Computed values

crystal, symmetry, method, remark, result, experimental value
triclinic TiO2(N2O4), "P-1, No. 2", r2SCAN+U+rVV10, -, mass density 2.55 g/cm^3; E_hull (compound itself excluded from the hull) 44 meV atom⁻¹, -
monoclinic nickel oxyhydroxide, "Cm, No. 8", r2SCAN+U, -, enthalpy of formation -1.00 eV atom⁻¹, NiO(OH) (phase not stated): formation enthalpy = -391.2 kJ/mol (298 K)
Ca3CuNi2N3, Cccm, DFT-PBEsol, -, maximum local magnetic moment 0.48 μ_B; magnetisation μ_0M 0.00 T; absolute value of the spin polarization at E_F 0.00 %; energy of the lowest non-ferromagnetic order relative to the ferromagnetic state -15 meV per magnetic atom, -
triclinic MgAl2TiO6, "P1, No. 1", DFT (r2SCAN), -, mean atomic volume 9.9 A^3/atom, -
orthorhombic BaSrIn2Se5, "Cmc21, No. 36", DFT (r2SCAN), -, enthalpy of formation -1.46 eV atom⁻¹, -
triclinic Pt2SnVSe6, "P-1, No. 2", r2SCAN+rVV10, the magnetic order is undecided, maximum local magnetic moment 1.84 μ_B; magnetisation μ_0M 0.11 T; absolute value of the spin polarization at E_F 26 %; energy of the lowest non-ferromagnetic order relative to the ferromagnetic state 3 meV per magnetic atom, -
cubic molybdenum mononitride, "P-43m, No. 215", DFT (r2SCAN), -, mass density 8.99 g/cm^3; E_coh 5.55 eV atom⁻¹; DOS at E_F 0.291 per eV per atom, MoN (hexagonal): density = 9.18 g/cm³ (theoretical (full) density)
monoclinic Cr2V2O2(BO4)(PO4), "C2, No. 5", DFT (r2SCAN), -, max. AM spin splitting 0.45 eV; mean altermagnetic spin-splitting energy ⟨ΔE⟩ 0.085 eV; E(lowest non-altermagnetic order) − E(lowest altermagnetic order) 1.7 meV per magnetic atom, -
orthorhombic KNO, "Imm2, No. 44", r2SCAN+rVV10, -, enthalpy of formation -0.80 eV atom⁻¹, -
tetragonal Mn6Fe, "I4/mmm, No. 139", DFT (r2SCAN), -, net magnetic moment μ 0.00 Bohr magnetons per atom, -
monoclinic Cs2BaTe2O8, "Cm, No. 8", AFQMC on cohesion (with the RPA's size correction), -, AFQMC cohesive energy 4.04 eV atom⁻¹; correlation share of E_coh 53 %, -
W6Fe7 μ phase, -, r2SCAN+rVV10, -, mean atomic volume 13.1 A^3/atom, -
Ba2CuZrN3, P4/mmm, DFT (r2SCAN), -, mass density 5.83 g/cm^3; E_hull (compound itself excluded from the hull) 55 meV atom⁻¹; E_coh 5.03 eV atom⁻¹; DOS at E_F 0.12 per eV per atom, -
MgZnS2, Pna21, r2SCANh, -, calculated band gap 4.11 eV, -
cubic copper(I) telluride, -, r2SCAN+rVV10, -, enthalpy of formation 0.11 eV atom⁻¹, "Cu2Te (phase not stated): formation enthalpy = -10 kcal/mol, or -0.145 eV/atom (298 K)"
trigonal ScMg3TiSb4, "P3, No. 143", r2SCAN+rVV10, -, enthalpy of formation -0.59 eV atom⁻¹, -
orthorhombic Ca2La3Ge5, "Cmcm, No. 63", DFT (r2SCAN), the magnetic order is undecided, maximum local magnetic moment 0.05 μ_B; magnetisation μ_0M 0.01 T; absolute value of the spin polarization at E_F 5 %, -
Zr4TaW2Tc3C5, P4/mmm, DFT (r2SCAN), -, calculated band gap 0.00 eV, -
tetragonal magnesium sulfide, "I4/mcm, No. 140", a fit to the RPA's screening (on r2SCAN's bands), -, screening wave vector 1.17 Å⁻¹, -
trigonal Ti3Cu3Sb4, "P3m1, No. 156", r2SCAN+rVV10, -, mean atomic volume 19.6 A^3/atom, -
trigonal Ba4CoO4S, "P3m1, No. 156", DFT (r2SCAN), -, incompressibility 65 GPa, -
monoclinic CaLaYPo4, "Cm, No. 8", r2SCAN+rVV10, -, mean atomic volume 38.3 A^3/atom, -
orthorhombic MgMnN2, "Pnma, No. 62", DFT (r2SCAN), -, incompressibility 156 GPa, -
FeNiSi, Pnma, DFT (r2SCAN), -, mass density 6.93 g/cm^3; E_hull (compound itself excluded from the hull) 32 meV atom⁻¹; E_coh 5.02 eV atom⁻¹; DOS at E_F 0.33 per eV per atom, -
orthorhombic FeNi2Ge2As, "Pnma, No. 62", DFT-PBEsol, -, mass density 8.34 g/cm^3; E_hull (compound itself excluded from the hull) 28 meV atom⁻¹; DOS at E_F 0.34 per eV per atom, -
Bi2SnSe4, R-3m, r2SCAN+rVV10, -, enthalpy of formation -0.44 eV atom⁻¹, -
triclinic Na4MnO4, "P-1, No. 2", r2SCAN+U, the magnetic order is undecided, net magnetic moment μ 0.33 Bohr magnetons per atom, -
trigonal HgReCl6, "P3112, No. 151", r2SCAN+rVV10, -, net magnetic moment μ 0.00 Bohr magnetons per atom, -
tetragonal ordered ZnTe0.75Se0.25, "I-42m, No. 121", hybrid DFT (HSE06), -, calculated band gap 2.16 eV, -
monoclinic SrNdCrRuO6, "P21, No. 4", DFT (r2SCAN), -, enthalpy of formation -2.57 eV atom⁻¹, -
trirutile magnesium bismuthate, -, hybrid DFT (HSE06), -, calculated smallest valence-to-conduction band separation at the same k-point 1.04 eV, "band gap = 1.8 eV (approximate, n-type conducting)"
orthorhombic MgNiCoO4, "Imma, No. 74", r2SCAN+U, -, maximum local magnetic moment 1.66 μ_B; magnetisation μ_0M 0.00 T; energy of the lowest non-ferromagnetic order relative to the ferromagnetic state -60 meV per magnetic atom, -